Computed values

[ωB97M-V//r²SCAN+rVV10] LaF3(0001) facet, ligand transfer F* + B(CH3)3 → CH3* + BF(CH3)2, which hands CH3 to a top La atom (originally bonded to 9 F), cell area 1.33 nm² (remark: r2SCAN+rVV10 missed its lab check on barriers; a higher saddle may lie on the way; a lower path may exist; the barrier may be largely the molecule's release from another site; the saddle covers only a later part of the step): intrinsic barrier from the adsorbed state = 2.01 eV, transition-state energy vs. reactants at infinite separation = 1.24 eV, maximum energy climb along the path through desorption, from any state to a later one = 2.16 eV
[DFT-HSE06] CuAu-type InGaAs2, defect pair of a silicon substitutional on indium and a beryllium substitutional on gallium, alloy with ordered site occupancies, energetically preferred defect structure taken separately for each charge (remark: not checked against measurements): formation energy relative to the unstrained crystal at -1.5% hydrostatic volume strain, defect charge 0 = -179 meV, formation energy relative to the unstrained crystal at +1.5% hydrostatic volume strain, defect charge 0 = 170 meV, E_form(ε_biax = -2%) − E_form(ε_biax = 0), (001) plane, q = 0 = -214 meV, E_form(ε_biax = +2%) − E_form(ε_biax = 0), (001) plane, q = 0 = 206 meV, formation energy at -1% strain under uniaxial stress along [100] (tetragonal axes) relative to the unstrained crystal, charge state 0, energetically most favourable orientation = -53 meV, formation energy at +1% strain under uniaxial stress along [100] (tetragonal axes) relative to the unstrained crystal, charge state 0, energetically most favourable orientation = 50 meV
[HSE06 on r²SCAN geometries] amorphous Ga-Zn oxide (Ga:Zn = 2:1), Ga atom (bonded to 4 O; 3.61 Å from the defect) at an O vacancy (charge +2; the missing O was bonded to 2 Ga and 1 Zn; nearest metals Zn at 2.6 Å, Zn at 3.0 Å, Ga at 3.1 Å, Ga at 3.2 Å and Ga at 3.6 Å) (remark: such values missed their lab check; a learned potential made the glass; the sign means little, as η is near 1): ⁷¹Ga QCC (C_Q) = 9.5 MHz
[DD-RSH-CAM] Mg3CdTe4 (P-43m), antimony substitutional on tellurium, ordered alloy: dNN(Sb–Mg) at q = 0 = 2.81 Å, antimony displacement from the lattice site in the 0 charge state = 0.07 Å
[DFT-r2SCAN] orthorhombic PZO, chromium substitutional on zirconium: QTAIM charge of the Cr atom with the defect in the +2 charge state = 2.25 e, QTAIM charge of the Cr atom with the defect in the +1 charge state = 2.17 e, QTAIM charge of the Cr atom with the defect in the 0 charge state = 2.06 e, QTAIM charge of the Cr atom with the defect in the -1 charge state = 1.87 e, QTAIM charge of the Cr atom with the defect in the -4 charge state = 1.18 e
[DD-r²SCAN + one-dimensional multiphonon theory with HSE06 coupling] β-silicon nitride, defect pair of a nitrogen vacancy and a phosphorus substitutional on silicon, 3-coordinate N site, mean N–Si bond length 1.74 Å, spin-only moments 0 μB (charge 0) and 1 μB (charge -1) (remark: one charge is never the lowest (negative U); from an extrapolated curve; depends on where the coupling is taken; such values missed their lab check badly, and real capture can be far faster): direct MPE electron capture cross section at 300 K (initial charge 0) = 2.6e-18 cm²
[PBE0-D3(BJ)/SMD//B3LYP-D4 with no outer waters and a literature proton hydration energy] one-electron reduction of aqueous [Ni(NH3)3(H2O)3]³⁺ to [Ni(NH3)3(H2O)3]²⁺ (remark: the same calculation in ωB97M-V/SMD missed its lab check; the method's mean absolute error on like measurements is 0.38 V): standard redox potential (vs. SHE) = 2.29 V
[r²SCAN+rVV10] isolated Bi adatom on the bare TiC(100) surface, unreacted with the surface (remark: this method missed its lab check): adatom adsorption energy vs. free atom, sign chosen so that positive means bound = 2.27 eV